{"compound": "Cs2Nb3Sn5I", "space_group": "R-3m, No. 166", "method": "r²SCAN", "mass per unit volume [g/cc]": 5.15, "E_compound − E_competing phases [meV per atom]": 107, "cohesive energy Ec [eV atom⁻¹]": 3.87, "DOS at the Fermi level [per eV per atom]": 0.41}
{"compound": "AgSb2Se3Cl", "space_group": "P21/m, No. 11", "method": "r²SCAN+rVV10", "mass per unit volume [g/cc]": 6.00, "E_compound − E_competing phases [meV per atom]": 0, "cohesive energy Ec [eV atom⁻¹]": 3.01}
{"compound": "Ca2Cu", "space_group": "I4/mmm, No. 139", "method": "r²SCAN", "mass per unit volume [g/cc]": 2.80, "E_compound − E_competing phases [meV per atom]": 78, "cohesive energy Ec [eV atom⁻¹]": 2.69, "DOS at the Fermi level [per eV per atom]": 0.82}
{"compound": "Cd3SCl4", "space_group": "R3m, No. 160", "method": "r²SCAN+D4", "mass per unit volume [g/cc]": 4.44, "E_compound − E_competing phases [meV per atom]": 31}
{"compound": "Li7TlSe2", "space_group": "I4/mmm, No. 139", "method": "GGA-PBE", "mass per unit volume [g/cc]": 3.70, "E_compound − E_competing phases [meV per atom]": 31, "cohesive energy Ec [eV atom⁻¹]": 2.68, "DOS at the Fermi level [per eV per atom]": 0.08}
{"compound": "K3MgF5", "space_group": "P4/mmm, No. 123", "method": "r²SCAN", "mass per unit volume [g/cc]": 2.77, "E_compound − E_competing phases [meV per atom]": 5, "cohesive energy Ec [eV atom⁻¹]": 4.25}
{"compound": "CaSiH", "space_group": "Cmcm, No. 63", "method": "r²SCAN", "mass per unit volume [g/cc]": 2.28, "E_compound − E_competing phases [meV per atom]": 69, "DOS at the Fermi level [per eV per atom]": 0.22}
{"compound": "TlPbTe2Cl2", "space_group": "P-1, No. 2", "method": "r²SCAN+rVV10", "mass per unit volume [g/cc]": 6.73, "E_compound − E_competing phases [meV per atom]": 47, "cohesive energy Ec [eV atom⁻¹]": 2.99, "DOS at the Fermi level [per eV per atom]": 0.14}
{"compound": "SrGaSn", "space_group": "P63mc", "method": "HSE", "mass per unit volume [g/cc]": 5.28}
{"compound": "L-antimony(III) oxyfluoride", "method": "r²SCAN+rVV10", "mass per unit volume [g/cc]": 4.82, "E_compound − E_competing phases [meV per atom]": 34, "cohesive energy Ec [eV atom⁻¹]": 4.09}
{"compound": "MgBe2Cl6", "space_group": "C2/m, No. 12", "method": "r²SCAN+rVV10", "mass per unit volume [g/cc]": 2.34, "E_compound − E_competing phases [meV per atom]": 60, "cohesive energy Ec [eV atom⁻¹]": 3.76}
{"compound": "CsKLiGaF6", "space_group": "F-43m, No. 216", "method": "GGA-PBEsol", "mass per unit volume [g/cc]": 4.27}
{"compound": "fluorite-type copper dialuminide", "space_group": "Fm-3m, No. 225", "method": "r²SCAN", "mass per unit volume [g/cc]": 4.14, "E_compound − E_competing phases [meV per atom]": -51, "cohesive energy Ec [eV atom⁻¹]": 3.90, "DOS at the Fermi level [per eV per atom]": 0.27, "measured": "CuAl2 (θ, I4/mcm): density 4.36 g/cm³"}
{"compound": "AgTaS2", "space_group": "P63/mmc, No. 194", "method": "r²SCAN+rVV10", "mass per unit volume [g/cc]": 7.86, "cohesive energy Ec [eV atom⁻¹]": 5.32, "DOS at the Fermi level [per eV per atom]": 0.138}
{"compound": "Li2BaPt2", "space_group": "P4/mmm, No. 123", "method": "r²SCAN", "mass per unit volume [g/cc]": 8.72, "E_compound − E_competing phases [meV per atom]": -5, "cohesive energy Ec [eV atom⁻¹]": 4.01, "DOS at the Fermi level [per eV per atom]": 0.24}
{"compound": "SrIr2Ga2", "space_group": "I4/mmm, No. 139", "method": "r²SCAN", "mass per unit volume [g/cc]": 10.61, "cohesive energy Ec [eV atom⁻¹]": 4.99, "DOS at the Fermi level [per eV per atom]": 0.182}
{"compound": "Na2Sr2TeS4", "space_group": "C2/m, No. 12", "method": "r²SCAN", "mass per unit volume [g/cc]": 3.30, "E_compound − E_competing phases [meV per atom]": 130, "cohesive energy Ec [eV atom⁻¹]": 3.66}
{"compound": "Ba2B2O5", "space_group": "P-1", "method": "r²SCAN+rVV10", "mass per unit volume [g/cc]": 4.54, "cohesive energy Ec [eV atom⁻¹]": 6.49}
{"compound": "Na2BeF4", "space_group": "Pnma", "method": "r²SCAN+rVV10", "mass per unit volume [g/cc]": 2.71, "E_compound − E_competing phases [meV per atom]": 7, "cohesive energy Ec [eV atom⁻¹]": 4.65, "measured": "density 2.47 g/cm³"}
{"compound": "Lu2Zn3P4", "space_group": "P63/mmc", "method": "r²SCAN", "mass per unit volume [g/cc]": 6.40, "E_compound − E_competing phases [meV per atom]": 2, "cohesive energy Ec [eV atom⁻¹]": 3.91}
{"compound": "Cs4CuAgP2", "space_group": "C2/m", "method": "r²SCAN", "mass per unit volume [g/cc]": 4.66, "E_compound − E_competing phases [meV per atom]": 1, "cohesive energy Ec [eV atom⁻¹]": 2.44}
{"compound": "LiNi2CrO4", "space_group": "I4/mmm, No. 139", "method": "r²SCAN+U", "mass per unit volume [g/cc]": 5.64, "E_compound − E_competing phases [meV per atom]": 34}
{"compound": "Pb2B2O5", "space_group": "C2/c, No. 15", "method": "r²SCAN", "mass per unit volume [g/cc]": 6.42, "E_compound − E_competing phases [meV per atom]": 228, "cohesive energy Ec [eV atom⁻¹]": 5.41}
{"compound": "RbSn2(PO4)3", "space_group": "R-3c, No. 167", "method": "r²SCAN", "mass per unit volume [g/cc]": 4.02, "cohesive energy Ec [eV atom⁻¹]": 5.14, "measured": "RbSn2(PO4)3 (NASICON type, R-3): density 4.187 g/cm³ (single crystal, 298 K, X-ray density, single-crystal X-ray diffraction)"}
{"compound": "Tl4PbTe3", "space_group": "I4/mcm, No. 140", "method": "r²SCAN+rVV10", "mass per unit volume [g/cc]": 9.04, "E_compound − E_competing phases [meV per atom]": -27, "cohesive energy Ec [eV atom⁻¹]": 2.90, "measured": "density 9.07 g/cm³ (tetragonal, experimental density)"}
{"compound": "Tb4N2Se3", "space_group": "C2/m, No. 12", "method": "r²SCAN+rVV10", "mass per unit volume [g/cc]": 7.26, "E_compound − E_competing phases [meV per atom]": -11}
{"compound": "Li2MgBi", "space_group": "Fm-3m, No. 225", "method": "r²SCAN+rVV10", "mass per unit volume [g/cc]": 4.98, "E_compound − E_competing phases [meV per atom]": 155, "cohesive energy Ec [eV atom⁻¹]": 2.25, "DOS at the Fermi level [per eV per atom]": 0.32}
{"compound": "Sr3Ca", "space_group": "P63/mmc", "method": "r²SCAN", "mass per unit volume [g/cc]": 2.36, "cohesive energy Ec [eV atom⁻¹]": 1.85}
{"compound": "ScMoC2", "space_group": "Pmmn, No. 59", "method": "r²SCAN", "mass per unit volume [g/cc]": 6.13, "cohesive energy Ec [eV atom⁻¹]": 6.69, "DOS at the Fermi level [per eV per atom]": 0.518}
{"compound": "KNa2Bi3F12", "space_group": "P3", "method": "r²SCAN", "mass per unit volume [g/cc]": 6.33, "E_compound − E_competing phases [meV per atom]": 3, "cohesive energy Ec [eV atom⁻¹]": 3.90}
{"compound": "Bi2O3 (bismuth(III) oxide)", "space_group": "C2/c, No. 15", "method": "r²SCAN+rVV10", "mass per unit volume [g/cc]": 9.45, "cohesive energy Ec [eV atom⁻¹]": 4.03, "measured": "Bi2O3 (P21/c): cohesive energy 3.5977 eV per atom (298 K, standard enthalpy of atomisation); Bi2O3 (α, P21/c): density 9.4 g/cm³ (X-ray density)"}
{"compound": "ScZrH3", "space_group": "R-3m", "method": "r²SCAN", "mass per unit volume [g/cc]": 4.35, "cohesive energy Ec [eV atom⁻¹]": 3.95, "DOS at the Fermi level [per eV per atom]": 0.447}